Calculated properties

Within DFT-r2SCAN, Pt migration by the interstitial mechanism in TaSi2 (P6222) (remark: not checked against measurements) is found to have a migration barrier (along [100]) of 1.84 eV, a migration barrier (in all three dimensions) of 2.06 eV and a solution energy at the highest saddle (against bulk Pt) of 4.49 eV.
Within r2SCAN+rVV10//rev-vdW-DF2, adsorbed CH3NHCHCH2 on Ru(0001) (remark: the same calculation in rev-vdW-DF2 missed its lab check on binding energies) is found to have a harmonic free energy of adsorption at 10 Pa (200 °C) of -1.03 eV, a harmonic free energy of adsorption at 10 Pa (300 °C) of -0.74 eV and a harmonic free energy of adsorption at 10 Pa (400 °C) of -0.45 eV.
Within transition-state theory on optB88-vdW//r2SCAN+rVV10, dicarbonyl(methylcyclopentadienyl)(nitrosyl)molybdenum adsorbed on clean TiN(100) (supercell area of 1.16 nm²) (remark: not checked against measurements) is found to have a Arrhenius activation energy of molecular desorption (250 °C) of 2.54 eV, a log10 of the rate constant of molecular desorption in s⁻¹ (150 °C) of -9.7, a log10 of the rate constant of molecular desorption in s⁻¹ (250 °C) of -3.9, a log10 of the rate constant of molecular desorption in s⁻¹ (350 °C) of 0.1 and a log10 of the rate constant of molecular desorption in s⁻¹ (450 °C) of 2.8.
Within HSE06 (partly with r2SCAN force constants) + T-matrix and Boltzmann transport, the Sc_{Si} defect in diamond cubic Si (Fd-3m) (q = +1, Sc relaxed off-site, no electron–phonon scattering, defect density 1e20 cm⁻³) (remark: the same calculation in r2SCAN missed its lab check on dopants that give free carriers; rough, as its electronic state depends on the k-points; rough, as it relaxed to another structure than r2SCAN's; that move may be an artifact of one k-point; rough, as its distortion may be an artifact of one k-point) is found to have a lattice thermal conductivity at 200 K of 71.8 W/(m K), a lattice thermal conductivity at 400 K of 43.5 W/(m K) and a lattice thermal conductivity at 600 K of 32.8 W/(m K).
Within optB88-vdW//rev-vdW-DF2, an adlayer of atomic N on Si-terminated IrSi(011) (axes b < a < c) (1.57 nm² cell) (remark: not checked against measurements; the surface itself rearranges; at best metastable in rev-vdW-DF2; the thin slab's top layer has slid) is found to have a mean formation energy per adsorbate (10.2 per nm², against N2(g)) of 0.61 eV and a mean formation energy per adsorbate (11.4 per nm², against N2(g)) of 0.63 eV.
Within r2SCAN+rVV10, Bi adatom defect on a suspended 1T-PtS2 monolayer (remark: depends on the cell's size; not checked against measurements) is found to have a binding energy of the free neutral atom to the sheet (positive if bound) of 0.81 eV.
Within optB88-vdW//rev-vdW-DF2, I2 on Ni/Si-terminated NiSi(111) (remark: the same calculation in rev-vdW-DF2 missed its lab check on binding energies; some starts fell apart, so it may be short-lived) is found to have a harmonic free energy of adsorption at 10 Pa (200 °C) of 0.14 eV, a harmonic free energy of adsorption at 10 Pa (300 °C) of 0.36 eV and a harmonic free energy of adsorption at 10 Pa (400 °C) of 0.59 eV.
Within rev-vdW-DF2, the reaction CoHCl* + H* → CoCl* + H2* on the Co(0001) surface (remark: this method missed its lab check; only an estimate, as no saddle converged) is found to have an activation barrier from the separately adsorbed reactants of 1.07 eV.
dissociative electron attachment to gas-phase PtO(OH)2 yielding O⁻ and Pt(OH)2 was studied in r2SCAN-D4//ωB97X-D3(BJ) (remark: not checked against measurements; a ground state's spin is unsure), where its thermochemical threshold energy at 0 K equals 1.99 eV.
Al-for-Hf substitution in the TiN(001)/a-HfO2/TiN(001) stack (excess O: 5.2 nm⁻²) (3.1 Å from the electrode's outer plane at interface 1, in the amorphous HfO2, at a site bonded to 1 N + 7 O, 8.6×10¹³ per cm²) was studied in DFT-PBEsol (remark: one site in one model; the defect moves or rebonds away from this site; includes a wider rearrangement of the stack; not checked against measurements), where its formation energy at the electrode's Fermi level (against fcc Al and hcp Hf) equals 2.11 eV.
Within optB88-vdW//rev-vdW-DF2, the H-transfer step from adsorbed CH2NH2 to the Rh(111) surface, CH2NH2* → CH2NH* + H* (remark: not checked against measurements) is found to have a reaction energy (each species adsorbed separately) of 0.13 eV.
gaseous Ti(OEt)2 (name: diethoxotitanium) was studied in ωB97M-V//ωB97X-D3(BJ) (remark: the singlet is spin-contaminated, so the true gap is probably about twice this), where its electronic energy of the singlet relative to the triplet equals 0.29 eV.